Simulation summary

We ran DFT-PBEsol on the CaPtZn2(11-20) surface (space group #160) (thickness t = 4.4 Å) and found that its specific surface energy is 0.98 J/m^2.

We ran DFT-r2SCAN on the (101) surface of Pt4GaSn (space group P4/mmm) (10.2 Å film) and found that its specific surface energy is 1.37 J/m^2.